| Crystal | Case | Theory | Remark | ΔE$_B$(Zn 1s, initial state) with respect to the pristine-film Zn average [eV] | Zn 1s binding energy shift in the initial-state approximation, relative to the same atom without the defect [eV] |
|---|---|---|---|---|---|
| a-In-Zn-O (cation ratio In:Zn = 1:2) | Zn atom (bonded to 3 O; to 4 O without the defect; 2.65 Å from the defect) at an O vacancy (charge +2; the missing O was bonded to 2 In and 2 Zn; nearest metals Zn at 2.2 Å, In at 2.5 Å, Zn at 2.6 Å, In at 2.6 Å and Zn at 3.3 Å) | r²SCAN | not checked against measurements; a learned potential made the glass; without the cell's charged background, about 0.2 eV higher per unit of positive charge; with the core hole its sign may differ | 0.93 | 1.06 |